| crystal | space group | system | functional | remark | result | measured |
|---|---|---|---|---|---|---|
| alpha-cuprous aluminum tetrabromide | - | (101) slab, 10.0 Å thick layer | PET-OMAD-S (machine-learned potential) | - | γ_surf 0.07 J m⁻² | - |
| Mg3ZrIr4 | Im-3m | - | rSCAN | - | electronic density of states near the Fermi level (within about 0.4 eV) 0.310 states/eV per atom | - |
| Rh5PtAl6 | Cmmm | neutral rhodium monovacancy (site 3 of 3), 36-site supercell, all Δμ = 0 relative to the elemental phases | MACE-MPA-0 (machine-learned potential) | - | ΔEf 1.88 eV | - |
| Mg2SiO4 (dimagnesium silicate) | Cmc2_1 | silicon-site antimony, 1 of 6 replaced | DD-RSH-CAM | doubtful | theoretical maximum bandgap in the neighbourhood of the Fermi energy 3.222 eV | undoped Mg2SiO4 (forsterite, Pnma): band gap = 8.4 eV (single crystal) |